Calculated properties

transition-state theory on r²SCAN+rVV10 gives one N2 molecule in a-CaMgSi2O6 (at one cell's bottleneck, in a ring of 2 Ca, 1 Mg, 4 Si and 7 O atoms, centred 2.17 Å from the nearest atom of the undisturbed glass, closest contact N to O 2.43 Å) (remark: not checked against measurements; a learned potential made the glass; bonds of the glass change; uncertain by an order of magnitude or more; a real film may be far more permeable) a log10 of the permeability in mol/(m s Pa) (that cell's, dilute gas, 25 °C) of -44.1, a log10 of the permeability in mol/(m s Pa) (that cell's, dilute gas, 200 °C) of -33.5, a log10 of the permeability in mol/(m s Pa) (that cell's, dilute gas, 400 °C) of -28.1 and a log10 of the permeability in mol/(m s Pa) (that cell's, dilute gas, 900 °C) of -22.5.
PBEsol with a finer k-mesh on r²SCAN+rVV10 geometries gives a short-circuited Mo(110)/wurtzite Al0.67Sc0.33N(0001)/Mo(110) capacitor (8 cation planes thick, ordered alloy with zigzag chains of the rarer cation, bcc Mo strained to fit the film, single domain, with Ti in place of the metal of the electrode's first plane at its top interface) (remark: not checked against measurements; an interface reacted; an energy is sensitive to the k-mesh) an energy difference between the polarities (polarized up minus down) of 0.88 J/m².
LAK on r²SCAN geometries predicts that an O atom (bonded to 2 In and 2 Zn at 1.89 to 2.19 Å) in amorphous oxide of In and Zn in the atomic ratio 2:1 (defect-free, melt-quenched sample 5) (remark: such values missed their lab check; a learned potential made the glass) has a quadrupole coupling C_Q of ¹⁷O of 2.04 MHz.
r²SCAN+rVV10//rev-vdW-DF2 gives the reaction CH3CH(CH3)OH* → CH3CH(CH2)OH* + H* on Rh(111) precovered with 1.9 (Cp) per nm² (1.57 nm² cell) (remark: the same calculation in rev-vdW-DF2 missed its lab check on clean surfaces' barriers; the slab's lower magnetic state isn't used; the clean surface's cell may differ in width) an energy of the transition state less that on the clean surface, both relative to the gas of 0.19 eV.
LC-ωPBE-D3(BJ)/SMD//B3LYP-D4 gives the aqueous-phase reaction of HF2⁻/NH4⁺ with the low-k OSG model cluster Si(CH3)(OH)2–OSi(OH)3 that breaks the Si–O bond (extra explicit H2O: 3, etchant: 1 mol/L, preassociated, mechanism: associative) (remark: this method missed its lab check; in ωB97M-V/SMD it lies below a neighboring minimum, so is no barrier from that side) a Gibbs energy of the fourth transition state relative to the separated reactants (Si-O breaks, 25 °C) of 54.1 kJ/mol.
RPBE on rescaled rev-vdW-DF2 geometries gives Ni in place of one Si atom 4.5 Å below the Mo/Si-terminated tetragonal MoSi2(110) surface (remark: the same calculation in rev-vdW-DF2 missed its lab check on pure metals) a substitution energy (Ni taken from ferromagnetic solid Ni, Si returned to solid Si) of 1.69 eV.
PBEsol + harmonic transition-state theory on rescaled r²SCAN geometries and vibrations gives F diffusing interstitially in Ti2AlC (space group P6_3/mmc) (fastest diffusion direction, in the (001) plane, p(HF) = p(H2) = 1 bar, assuming a dilute solution and no compound formation) (remark: not checked against measurements; one saddle of the network is mostly a move of host atoms, with an assumed prefactor; beyond the dilute limit, so only a formal value) a log10 of the permeability in atoms/(m s) (100 °C) of 7.5.
DD-r²SCAN gives the point defect N_O in cubic yttrium oxide (net spin moment: 0 μB for charge +1, 1 μB for charge 0) (remark: one charge is never the lowest (negative U); the spin is unsure; a lower electronic state was found; such values missed their lab check) a vertical emission energy if radiative (electron capture at charge +1) of 0.28 eV.